Computed values

crystal	system	method	remark	surface stress along the 5.04 Å cell edge (tensile positive) [N/m]	diagonal component of the surface stress tensor perpendicular to the 5.04 Å lattice vector (tension taken as positive) [N/m]	magnitude of the surface shear stress along the 5.04 Å cell edge [N/m]
T-phase (P42/nmc) HfO2 (110) film with 6 layers of metal ions and vacuum on both sides	indexed with a = 3.6 Å, b = 3.6 Å, c = 5.2 Å, O adatoms in a peroxo configuration, 2 per 26 Å² cell on each face	r2SCAN+rVV10	not checked against measurements	8.24	8.94	0.01
freestanding (100)-oriented Hf0.5Zr0.5O2 thin film 8 cation layers thick, cut from the ferroelectric orthorhombic Pca2_1 phase	spontaneous polarization along c, Hf/Zr/Hf/Zr plane sequence, top and bottom surfaces each with 2 H2O added per 26 Å²	r2SCAN+rVV10	not checked against measurements	0.48	-1.21	1.28